Computed values

## LaBC [P2_12_12_1]
DFT-r2SCAN results
remark: metallic, and in good metals electrons carry most of the heat
bulk over shear modulus: 2.05
longitudinal sound speed: 5.40 km/s
transverse sound speed: 2.94 km/s
mean sound speed: 3.28 km/s
Debye temperature: 390 K
minimum lattice thermal conductivity: 1.0 W/(m K)

## Sc6NiSb2 [P-62m], 121Sb Mössbauer spectrum
DFT-r2SCAN results
isomer shift against InSb (Sb): 1.82 mm/s
quadrupole coupling (Sb): 0.78 mm/s
field gradient Vzz (Sb): -1.78 ×10²¹ V/m²
field gradient's asymmetry (Sb): 0.00